First-principles data

* rhombohedral cobalt hafnium fluoride CoHfF6 (space group R-3): r²SCAN+U volume 15 Å³ per atom
* tetragonal TaNi2 intermetallic (space group I4/mmm): PBEsol + SOC electron phonon coupling lambda 0.31, three lowest branches share of lambda 50 %, superconducting temperature 0.00 K, superconducting temperature anisotropic 0.00 K, Sommerfeld coefficient with phonon enhancement 4.1 mJ/(K² mol of formula units), states of both spins at Fermi level 0.44 per eV per atom